Calculated properties

* Mo2GaC MAX phase (space group P63/mmc), Nb(Mo) center, on 1 of 16 sublattice sites: r2SCAN density of states within about 0.4 eV of the Fermi level 0.553 states/eV per atom
* titanium aluminum carbide (Ti4AlC3) (space group P63/mmc), Ni(Al) center, 16.7% Ni doping: HSE12 density of states within about 0.4 eV of the Fermi level 0.213 states/eV per atom
* Fe6Al2B (space group P-62m): r2SCAN+rVV10 density of states within about 0.4 eV of the Fermi level 0.492 states/eV per atom, spin polarisation near the Fermi level -52.46 %, largest spin moment on one atom 2.667 μB
* Hf2TaTiV4Ge4 (space group Amm2): r2SCAN (remark: doubtful: the average over energy may be far from the value at the Fermi level itself, and can even change the other way) density of states within about 0.4 eV of the Fermi level 0.424 states/eV per atom